{"compound": "HfZr2SnO8", "space_group": "P-42m", "method": "DFT-LDA", "remark": "doubtful: it includes the strain energy of another functional's geometry", "energy of mixing from HfZr3O8 and HfSn3O8 in the P-42m structure [meV/atom]": -21.22}